Computed values

Q: What does DFT (r2SCAN) give for V3BC (Cmcm)?
A: The average volume per atom is 10.1 A^3/atom.